[PBEsol on rescaled r2SCAN geometries] HfN (Fm-3m, No. 225), decohesion between adjacent (100) planes, cut between atomic planes 2.26 Å apart, with Hf and N outermost on both sides (remark: not checked against measurements): relaxed W_sep (1×1 cell, total for the two surfaces) = 3.45 J/m2, unrelaxed work of separation (both surfaces combined) = 3.93 J/m2, peak cohesive stress in unrelaxed cleavage, approximated by the stress at r2SCAN's peak-stress opening = 34.0 GPa
[RPBE-D3//r2SCAN+rVV10] pyridine adsorbed on bare α-quartz SiO2(0001), closed by siloxane bridges, coverage 0.70 per nm², intact (remark: not checked against measurements): E_slab+ads − E_slab − E_ads,free = -0.38 eV
[LAK on r2SCAN geometries] a-InGaZnO (In:Ga:Zn = 3:1:2), In atom (bonded to 5 O; 2.80 Å from the defect) at interstitial H (charge -1; as a hydroxyl; nearest metals Ga at 2.5 Å, In at 2.8 Å, Zn at 2.8 Å, Zn at 3.2 Å and Ga at 3.3 Å) (remark: such values missed their lab check, which had only other elements; a learned potential made the glass; it may ionize in a larger cell; metals trap two of the electrons, and in HSE06 such forms are almost never as stable as charge +1): C_Q (e²qQ/h) of ¹¹⁵In = -253 MHz
[RPBE//rev-vdW-DF2] MoCl3* → MoCl2* + Cl* on Mo(111) (remark: this method puts whole depositions too far uphill): reaction energy with each species adsorbed separately = -0.14 eV
[transition-state theory on rev-vdW-DF2//r2SCAN+rVV10] bare TiN(100), reaction [C4H12NSi]* + Zr(NMe2)4 → NMe2* + [C4H12NSi]Zr(NMe2)3* (Zr(NMe2)4 = tetrakis(dimethylamido)zirconium) at a full inhibitor layer of bis(dimethylamino)dimethylsilane (bound by SiMe2(NMe2)2 → SiC4H12N* + C2H6N*; 1.1 per nm²), 1.78 nm² cell, gas at 10 Pa (remark: not checked against measurements; a higher saddle may lie on the way; from a constrained structure, not a true saddle; other bonds change too; the product can fall back, so it assumes a further step that takes 1 s; with estimated vibrations): log10(net TOF / s⁻¹) at 150 °C, without competing reactions = -34.6, log10(net TOF / s⁻¹) at 250 °C, without competing reactions = -29.7, log10(net TOF / s⁻¹) at 350 °C, without competing reactions = -27.8
[ωB97M-V without VV10//ωB97X-D3(BJ)] gaseous ReH2, name: rhenium dihydride (remark: not checked against measurements; a ground state's spin is unsure): isotropic static electronic polarizability = 7.00 Å³
[rev-vdW-DF2] A15 Mo3Al (Pm-3n): maximum phonon frequency without LO-TO splitting = 346 cm⁻¹, ZPE = 0.042 eV/atom, molar vibrational entropy at 298 K (per mole of formula units) = 102.0 J/(mol K)
[CCSD(T)//PBE0-D3(BJ)] the gas-phase reaction Be(OtBu)2 → Be(OtBu) + OtBu (remark: not checked against measurements): bond-breaking enthalpy at 298 K = 525.6 kJ/mol